Calculated properties

## amorphous phase of In-Ga-Zn-O with 1:4:1 cation stoichiometry, Ga atom (bonded to 5 O at 1.84 to 2.07 Å), defect-free, quenched sample 3
HSE06 on r2SCAN geometries results
remark: such values missed their lab check; a learned potential made the glass; the sign means little, as η is near 1
⁷¹Ga QCC (C_Q): -10.0 MHz

## amorphous phase of In-Ga-Zn-O with 1:2:1 cation stoichiometry, Ga atom (bonded to 4 O at 1.81 to 1.94 Å), defect-free, quenched sample 5
HSE06 on r2SCAN geometries results
remark: such values missed their lab check; a learned potential made the glass
⁷¹Ga QCC (C_Q): 25.5 MHz

## amorphous phase of In-Ga-Zn-O with 2:1:2 cation stoichiometry, Ga atom (neighbours O at 1.81, 1.83 and 1.91 Å; H at 1.52 Å; nearest metal In at 3.01 Å; 1.52 Å from the defect) at an O vacancy with one H 3.5 Å away (charge -1; as H on metal; the missing O was bonded to 1 In, 1 Ga and 1 Zn; the metals nearest to the vacant site are Zn at 1.7 Å, In at 1.9 Å, In at 2.4 Å, Zn at 3.3 Å and In at 3.4 Å)
HSE06 on r2SCAN geometries results
remark: such values missed their lab check; a learned potential made the glass; it may ionize in a larger cell; metals trap two of the electrons, and in HSE06 such forms are almost never as stable as charge +1; the sign means little, as η is near 1
⁷¹Ga QCC (C_Q): 25.7 MHz
quadrupolar asymmetry: 0.95

## amorphous Ga-Zn-O with Ga:Zn = 2:1, Ga atom (bonded to 4 O at 1.78 to 1.91 Å), defect-free, quenched sample 7
HSE06 on r2SCAN geometries results
remark: such values missed their lab check; a learned potential made the glass
⁷¹Ga QCC (C_Q): 21.7 MHz

## amorphous phase of In-Ga-Zn-O with 5:1:6 cation stoichiometry, Ga atom (bonded to 4 O at 1.79 to 1.95 Å), defect-free, quenched sample 6
HSE06 on r2SCAN geometries results
remark: such values missed their lab check; a learned potential made the glass
⁷¹Ga QCC (C_Q): 22.1 MHz

## amorphous phase of In-Ga-Zn-O with 3:2:1 cation stoichiometry, Ga atom (bonded to 5 O; 3.48 Å from the defect) at an O vacancy with one H 2.3 Å away (charge -1; as H on metal; the missing O was bonded to 2 In and 2 Ga; the metals nearest to the vacant site are In at 1.8 Å, Ga at 2.2 Å, In at 2.4 Å, Ga at 2.4 Å and In at 2.8 Å)
r2SCAN results
remark: such values missed their lab check; a learned potential made the glass; metals trap two of the electrons, and in HSE06 such forms are almost never as stable as charge +1; the sign means little, as η is near 1
⁷¹Ga QCC (C_Q): -20.1 MHz
quadrupolar asymmetry: 0.90

## amorphous In-Ga oxide (In:Ga = 2:1), Ga atom (bonded to 4 O; 2.08 Å from the defect) at an O vacancy (charge +2; the missing O was bonded to 2 In and 2 Ga; nearest metals In at 1.8 Å, Ga at 2.1 Å, In at 2.2 Å, Ga at 2.6 Å and Ga at 3.4 Å)
LAK on r2SCAN geometries results
remark: such values missed their lab check; a learned potential made the glass; includes a lasting rearrangement of the glass; the sign means little, as η is near 1
⁷¹Ga QCC (C_Q): 21.2 MHz

## amorphous phase of In-Ga-Zn-O with 2:3:1 cation stoichiometry, Ga atom (bonded to 4 O; 3.90 Å from the defect) (the higher in coupling of 2 such) at an O vacancy (charge 0; the missing O was bonded to 1 In and 2 Ga; nearest metals Ga at 1.7 Å, Ga at 1.8 Å, In at 2.6 Å, In at 3.2 Å and Zn at 3.5 Å)
LAK on r2SCAN geometries results
remark: such values missed their lab check; a learned potential made the glass
⁷¹Ga QCC (C_Q): 13.4 MHz

## amorphous Ga-Zn-O with Ga:Zn = 1:1, Ga atom (bonded to 5 O; 3.49 Å from the defect) at an O vacancy holding two H (charge +2; as one H on metal and a hydroxyl; the missing O was bonded to 2 Ga and 1 Zn; nearest metals Ga at 1.5 Å, Zn at 2.4 Å, Ga at 2.5 Å, Zn at 3.1 Å and Zn at 3.3 Å)
r2SCAN results
remark: such values missed their lab check; a learned potential made the glass
⁷¹Ga QCC (C_Q): 7.9 MHz
quadrupolar asymmetry: 0.75

## amorphous In-Ga oxide (In:Ga = 1:2), Ga atom (bonded to 5 O; 2.56 Å from the defect) at an O vacancy holding two H (charge +2; as one H on metal and a hydroxyl; the missing O was bonded to 2 In and 1 Ga; nearest metals Ga at 1.9 Å, In at 2.7 Å, Ga at 3.0 Å, Ga at 3.2 Å and In at 3.4 Å)
HSE06 on r2SCAN geometries results
remark: such values missed their lab check; a learned potential made the glass
⁷¹Ga QCC (C_Q): -11.7 MHz

## amorphous InGaZnO<sub>4</sub> generated with a cooling rate of 3 K/ps, Ga atom (bonded to 4 O; 3.27 Å from the defect) at interstitial H (charge -1; as H on metal; nearest metals Zn at 1.6 Å, Ga at 1.7 Å, Zn at 3.0 Å, Ga at 3.2 Å and In at 3.3 Å)
HSE06 on r2SCAN geometries results
remark: such values missed their lab check; a learned potential made the glass; usually not the lowest form at this charge
⁷¹Ga QCC (C_Q): 29.1 MHz

## amorphous Ga-Zn-O with Ga:Zn = 5:1, Ga atom (bonded to 4 O; 2.26 Å from the defect) at interstitial H (charge -1; as a hydroxyl; nearest metals Ga at 2.3 Å, Ga at 2.5 Å, Ga at 2.6 Å, Zn at 2.7 Å and Ga at 2.9 Å)
r2SCAN results
remark: such values missed their lab check; a learned potential made the glass; metals trap two of the electrons
⁷¹Ga QCC (C_Q): 9.8 MHz
quadrupolar asymmetry: 0.34

## amorphous In-Ga-Zn oxide (In:Ga:Zn = 1:3:2), Ga atom (bonded to 4 O at 1.84 to 1.91 Å), defect-free, quenched sample 8
r2SCAN results
remark: such values missed their lab check; a learned potential made the glass
⁷¹Ga QCC (C_Q): 18.3 MHz
quadrupolar asymmetry: 0.28

## amorphous Ga<sub>2</sub>O<sub>3</sub>, Ga atom (bonded to 5 O; 3.34 Å from the defect) at interstitial H (charge +1; as a hydroxyl; nearest metals Ga at 2.3 Å, Ga at 2.4 Å, Ga at 2.7 Å, Ga at 2.7 Å and Ga at 3.0 Å)
r2SCAN results
remark: such values missed their lab check; a learned potential made the glass
⁷¹Ga QCC (C_Q): -6.1 MHz
quadrupolar asymmetry: 0.40

## amorphous In-Ga-O with In:Ga = 1:1, Ga atom (bonded to 5 O at 1.86 to 2.17 Å), defect-free, quenched sample 8
HSE06 on r2SCAN geometries results
remark: such values missed their lab check; a learned potential made the glass
⁷¹Ga QCC (C_Q): -15.5 MHz

## amorphous In-Ga oxide (In:Ga = 1:5), Ga atom (bonded to 5 O; 3.84 Å from the defect) at an O vacancy (charge +2; the missing O was bonded to 3 Ga; nearest metals Ga at 1.6 Å, Ga at 2.0 Å, Ga at 2.1 Å, In at 2.9 Å and Ga at 3.6 Å)
r2SCAN results
remark: such values missed their lab check; a learned potential made the glass
⁷¹Ga QCC (C_Q): 13.6 MHz
quadrupolar asymmetry: 0.68